DFT results

Q: What does GGA-PBE give for monoclinic ordered CGe0.5Si0.5 (C2/m, monoclinic) (at a pressure of 1.5 GPa)?
A: The longest center-to-vertex distance in the Ge coordination polyhedron is 2.081 Å and the dilatation ΔV/V is -1.101 %.

Q: What does GGA-PBE give for orthorhombic ordered Sn1.5Ge2.5C (Imm2, orthorhombic) (ε_biax = +3% in the (001) plane)?
A: The longest center-to-vertex distance in the Ge coordination polyhedron is 2.647 Å and the strain perpendicular to the (001) plane is -2.701 %.

Q: What does rev-vdW-DF2 give for orthorhombic ordered Sn0.5Ge0.5S0.5Se0.5 (Pmc2_1, orthorhombic) (ε_biax = -2% in the (001) plane)?
A: The longest center-to-vertex distance in the Ge coordination polyhedron is 2.575 Å and the strain perpendicular to the (001) plane is 0.994 %.

Q: What does GGA-PBEsol give for Ge3Si3N8 (Pm) (-0.5% uniaxial strain along [001])?
A: The longest center-to-vertex distance in the Ge coordination polyhedron is 1.876 Å and the ⟨ε_⊥⟩ is 0.146 %.

Q: What does GGA-PBEsol give for orthorhombic TiTaGe2 (titanium tantalum germanide) (Pmm2, orthorhombic) (ε_biax = -1% in the (100) plane)?
A: The longest center-to-vertex distance in the Ge coordination polyhedron is 3.028 Å and the strain perpendicular to the (100) plane is 1.392 %.

Q: What does GGA-PBEsol give for orthorhombic ordered Ge0.5SiSn0.5C (Imm2, orthorhombic)?
A: The longest center-to-vertex distance in the Ge coordination polyhedron is 2.451 Å.

Q: What does GGA-PBE give for monoclinic ordered RuGe0.5Si0.5 (P2_1, monoclinic) (-1.5% [010] uniaxial strain)?
A: The longest center-to-vertex distance in the Ge coordination polyhedron is 3.051 Å and the ⟨ε_⊥⟩ is 0.553 %.

Task: estimate the GGA-PBE result for monoclinic Sn4Ge3 (tin germanide) (C2/m, monoclinic) (at a pressure of 6 GPa).
Answer: longest center-to-vertex distance in the Ge coordination polyhedron 3.440 Å and dilatation ΔV/V -9.924 %